Computed values

Sc<sub>Ga</sub> in hexagonal gallium(II) sulfide (1 in every 16 substituted) was studied in r2SCAN+rVV10, where its calculated widest gap near the Fermi level equals 1.615 eV and its calculated gap between filled and empty levels equals 1.615 eV. Experiment gives undoped GaS (P63/mmc) a band gap of 2.5 eV.